crystal; symmetry; functional; n(589 nm)
RbTe3; C2/m; r²SCAN+rVV10 shifted to the HSE06 gap; 2.95
Ca6Rh5O15; R32, #155; r²SCAN shifted to the HSE06 gap; 1.82
RbSr2IrO5; Immm; r²SCAN shifted to the HSE06 gap; 1.78
CoRhF6; C2, #5; r²SCAN+U shifted to the HSE06 gap; 0.89